We ran PBE on hexagonal yttrium scandate [P63/mmc, no. 194] and found that its formation energy is -3.5 eV atom⁻¹.
When C15 HfZn2 is calculated with PBEsol, the formation energy is -0.2 eV atom⁻¹.